According to HISS+SOC, ScSe<sub>2</sub> (P-1, No. 2) has a calculated band gap of 2.05 eV.
According to PBEsol, SrFeRhAs2 (I-4m2) has an atomic volume of 18.5 Å³ per atom.
At the r2SCAN level, Al substituting for Si (site 3 of 3) in Co2Ni3Si10 (I4/mmm) (10% Al) shows a lattice parameter a of 3.785 Å, a unit-cell parameter c of 26.91 Å, a ⟨d⟩ from the doped site to its 4 NNs of 2.368 Å and a change in cell volume per atom of 1.322 %.
At the r2SCAN+D3(BJ) level, ZrIn<sub>2</sub>Al (100) (I4/mmm, No. 139) (thickness t = 10.3 Å) shows a surface energy σ of 1.62 J/m².
According to r2SCAN, the (11-20) surface of Nb3VGa2C2 (P3m1) (4.6 Å film) has a work function of 3.76 eV.
According to r2SCAN, In substituting for Sb (4-fold site) in LaCuPdSb2 (Cmme) (1 in 12) has a lattice parameter a of 6.543 Å, a unit-cell parameter b of 6.550 Å, a unit-cell parameter c of 10.41 Å, a ⟨d⟩ from the doped site to its 4 NNs of 2.668 Å and a change in cell volume per atom of -0.420 %.
According to revPBE0, RbCsAu4AsP (F222) has a median photon energy of the optical transitions of 3.985 eV.
According to PBEsol, a neutral Ag-site vacancy (V<sub>Ag</sub>) (4-fold site) in Ba<sub>2</sub>Ag<sub>6</sub>As<sub>5</sub> (I4/mmm, No. 139) (26-atom supercell) has a density of states within about 0.4 eV of the Fermi energy of 0.269 states/eV per atom.
According to HSE06, Pb4CdSe3Te2 (C2/m) has an atomic volume of 29.9 Å³ per atom.
At the HSE06 level, HgBi<sub>2</sub> (P-3m1, No. 164) (remark: doubtful) shows a Fermi-surface average of v<sub>F</sub> of 7.310 10⁵ m/s.
According to PBEsol, La<sub>2</sub>Hf<sub>2</sub>O<sub>5</sub>Se<sub>2</sub> (I4/mmm, No. 139) has an E<sub>f</sub> of -3.12 eV per atom.
At the PBEsol level, ilmenite magnesium metastannate shows a B<sub>0</sub> of 152 GPa.
At the HISS level, Ta<sub>4</sub>IrCo (P4/mcc, No. 124) shows a density of states within about 0.4 eV of the Fermi energy of 0.626 states/eV per atom.
At the HSE06 level, NiCu2Zn3 (P4/mmm) shows a density of states within about 0.4 eV of the Fermi energy of 0.265 states/eV per atom.
According to r2SCAN+SOC, a neutral Ta-on-Zr antisite defect (Ta<sub>Zr</sub>) in Zr<sub>4</sub>TaN<sub>4</sub> (I4/m, No. 87) (supercell size: 36 atoms, reference: pure elements) (remark: doubtful: it includes the strain energy of another functional's geometry) has a defect formation energy of 1.50 eV.
At the HSE06 level, Ca<sub>2</sub>SnTe<sub>3</sub> (11-20) (P-3m1, No. 164) (thickness t = 6.7 Å) shows a calculated minimum direct band gap of 0.594 eV.
At the HSE06 level, a neutral Co-on-La antisite defect (Co<sub>La</sub>) in LaRh<sub>2</sub>CoB (P4/mmm, No. 123) (30-atom supercell) shows a density of states within about 0.4 eV of the Fermi energy of 0.282 states/eV per atom, a spin polarisation in the vicinity of the Fermi level of -27.73 %, a total spin moment m<sub>s</sub> of the cell of 11.81 Bohr magnetons and a largest local spin magnetic moment μ<sub>spin</sub> of 2.592 Bohr magnetons.
According to PBEsol, La3RhPt2In3 (P-62m) has a B<sub>0</sub> of 97 GPa.
At the HSE06+D3 level, a freestanding sheet of HgB<sub>2</sub>C<sub>8</sub>N<sub>8</sub> (P-3m1, No. 164) (2 monolayers) shows a cleavage energy E<sub>cl</sub> of 0.33 J/m².
According to PBEsol, MgNi<sub>2</sub>Cu<sub>3</sub> (0001) (R-3m, No. 166) (thickness t = 18.8 Å) (remark: doubtful) has a density of states within about 0.2 eV of the Fermi energy of 0.694 states/eV per atom.
At the LDA level, NiBiTe (11-20) (P3m1, No. 156) (thickness t = 12.0 Å) shows a density of states within about 0.2 eV of the Fermi energy of 0.437 states/eV per atom.
According to vdW-DF-cx, TaPt2S2Se4 (P3m1) has a density of states within about 0.4 eV of the Fermi energy of 0.260 states/eV per atom.
At the PBEsol level, Co6NiSi7 (C2/m) shows a density of states within about 0.4 eV of the Fermi energy of 0.633 states/eV per atom, a spin polarisation in the vicinity of the Fermi level of -23.81 % and a largest local spin magnetic moment μ<sub>spin</sub> of 0.544 Bohr magnetons.
At the r2SCAN level, Pt incorporated on the Cu sublattice (Pt<sub>Cu</sub>) in Sc<sub>2</sub>CuSi<sub>3</sub> (Fmmm, No. 69) (1 of 6 replaced) shows a density of states within about 0.4 eV of the Fermi energy of 0.347 states/eV per atom.
At the r2SCAN level, Fe incorporated on the Mo sublattice (Fe<sub>Mo</sub>) in V<sub>7</sub>Mo (R-3m, No. 166) (1 of 4 replaced) shows a density of states within about 0.4 eV of the Fermi energy of 1.347 states/eV per atom.
At the HSE06 level, Sc<sub>4</sub>Rh<sub>2</sub>Ga (0001) (R-3m, No. 166) (thickness t = 14.5 Å) shows a calculated band gap of 0.00 eV.
According to r2SCAN+rVV10, Ga incorporated on the Mn sublattice (Ga<sub>Mn</sub>) in CaMn<sub>2</sub>Bi<sub>2</sub> (P-3m1, No. 164) (1 of 12 replaced) has a total spin moment m<sub>s</sub> of the cell of 5.976 Bohr magnetons and a largest local spin magnetic moment μ<sub>spin</sub> of 4.486 Bohr magnetons.
According to PET-OMAD-S (machine-learned potential), Pd<sub>2</sub>Au<sub>4</sub>In<sub>5</sub>Sn<sub>3</sub> (P1, No. 1) has a Hill-averaged shear modulus G<sub>H</sub> of 14.19 GPa, an E<sub>Hill</sub> of 39.72 GPa, a highest zone-center phonon frequency of the computed cell of 179.5 cm⁻¹, an isotropic Poisson ratio (VRH) of 0.400, a polycrystalline longitudinal sound velocity of 2.843 km s⁻¹ and a polycrystalline transverse sound velocity of 1.162 km s⁻¹.
At the rMS-RPBEl level, Li<sub>4</sub>OBr<sub>2</sub> (100) (I4/mmm, No. 139) (thickness t = 5.8 Å) shows a calculated band gap of 4.03 eV.
According to OFR2, Sr incorporated on the Ba sublattice (Sr<sub>Ba</sub>) (site 1 of 2) in Ba<sub>3</sub>Fe<sub>2</sub>ZnO<sub>9</sub> (P-3m1, No. 164) (1 of 6 replaced) has a density of states within about 0.4 eV of the Fermi energy of 0.246 states/eV per atom, a spin polarisation in the vicinity of the Fermi level of -37.62 %, a total spin moment m<sub>s</sub> of the cell of 12.34 Bohr magnetons and a largest local spin magnetic moment μ<sub>spin</sub> of 2.356 Bohr magnetons.
At the r2SCAN+D4 level, Mg<sub>2</sub>SeTe (110) (I-42d, No. 122) (thickness t = 13.1 Å) shows a surface energy σ of 0.52 J/m².
According to r2SCAN-L, a neutral C interstitial (C<sub>i</sub>) in HfRh<sub>6</sub>Sb (P4/mmm, No. 123) (32-atom supercell) has a density of states within about 0.4 eV of the Fermi energy of 0.684 states/eV per atom.